Simulation summary

WC predicts that Sc2O2Se (space group I4/mmm) has a mean electron mass of 3.26 electron masses.
DFT-PBEsol predicts that trigonal yttrium lutetium aluminum oxide YLuAl₂O₆ (space group P3̄m1) has a mean electron mass of 0.38 electron masses.